First-principles data

[DFT-r2SCAN] orthorhombic BiNbO₄ (bismuth niobate) (Cmmm): formation energy = -2.18 eV/atom